Computed values

HSE06 ΔSCF on r²SCAN+rVV10 geometries run on hydroxylated (0001) surface of α-Al2O3 with a bridging OH density of 15.3 nm⁻², O atom (in C4H10AlO4; bonded to 2 O) of the adsorbed product of the step O-AlMe(OiPr)* + O3 → O-Al(OiPr)(OOOMe)* (earlier: AlMe2(OiPr) monomer binds at O-H and loses Me as CH4), surface coverage 0.73 nm⁻² (remark: its lab check passed, but had no case like this; the product may have lower forms; less sure, as electrons probably drifted into a level that the hole pulls down) finished: O 1s binding energy (referenced to the vacuum level of the adsorbate-free surface, calibrated to one measured line) = 538.84 eV, ΔBE(O 1s) vs. the substrate peak = 4.68 eV